Q: What does r2SCAN meta-GGA give for the (116) face of TaCo2Al5 (space group I4/mmm) (nonmagnetic calculation)?
A: The surface energy is 2.12 J/m².